Fe2OCl4 [C2/c, #15] by r2SCAN+U+rVV10 => site magnetic moment (max.) 3.56 Bohr magnetons, magnetisation μ_0M 0.00 T, min(E_non-FM) − E_FM -196.6 meV per magnetic atom
Bi3Eu4 [I-43d, #220] by r2SCAN+rVV10 (remark: the magnetic order is undecided) => site magnetic moment (max.) 6.79 Bohr magnetons, magnetisation μ_0M 1.34 T, absolute spin polarisation at the Fermi level 94 %, min(E_non-FM) − E_FM 2 meV per magnetic atom
Ba4Zn3Ga5 [P-6m2] by r2SCAN => site magnetic moment (max.) 0.05 Bohr magnetons, magnetisation μ_0M 0.02 T, absolute spin polarisation at the Fermi level 38 %, min(E_non-FM) − E_FM 5 meV per magnetic atom
Th3Cr2P2O4 [I4/mmm, #139] by r2SCAN => site magnetic moment (max.) 3.12 Bohr magnetons, magnetisation μ_0M 0.00 T, absolute spin polarisation at the Fermi level 0.0 %, min(E_non-FM) − E_FM -412 meV per magnetic atom
OsRuV2 [Fm-3m, #225] by r2SCAN => site magnetic moment (max.) 0.87 Bohr magnetons, magnetisation μ_0M 0.33 T, absolute spin polarisation at the Fermi level 71 %, min(E_non-FM) − E_FM 48 meV per magnetic atom
Ag4PbCu2O8 [I4/mmm] by r2SCAN => site magnetic moment (max.) 0.29 Bohr magnetons, magnetisation μ_0M 0.00 T, absolute spin polarisation at the Fermi level 10 %, min(E_non-FM) − E_FM 5.7 meV per magnetic atom
Mn5As2Se2 [P3m1, #156] by r2SCAN+rVV10 (remark: the magnetic order is undecided) => site magnetic moment (max.) 4.25 Bohr magnetons, magnetisation μ_0M 0.00 T, min(E_non-FM) − E_FM -236 meV per magnetic atom
iron(II) molybdate [P-1, #2] by r2SCAN+U => site magnetic moment (max.) 3.39 Bohr magnetons, magnetisation μ_0M 0.00 T, min(E_non-FM) − E_FM -8 meV per magnetic atom
MnRuO4 [Cmmm] by r2SCAN => site magnetic moment (max.) 2.54 Bohr magnetons, magnetisation μ_0M 0.20 T, absolute spin polarisation at the Fermi level 79 %
OsFeMnCoO6 [R3, #146] by r2SCAN+U => site magnetic moment (max.) 4.09 Bohr magnetons, magnetisation μ_0M 0.00 T, min(E_non-FM) − E_FM -18 meV per magnetic atom
Mn3Mg2Si5N10 [Cm, #8] by r2SCAN => site magnetic moment (max.) 3.72 Bohr magnetons, magnetisation μ_0M 0.00 T, min(E_non-FM) − E_FM -266 meV per magnetic atom
Ni4MnSc [F-43m, #216] by r2SCAN => site magnetic moment (max.) 4.04 Bohr magnetons, magnetisation μ_0M 0.86 T, absolute spin polarisation at the Fermi level 71 %, min(E_non-FM) − E_FM 31 meV per magnetic atom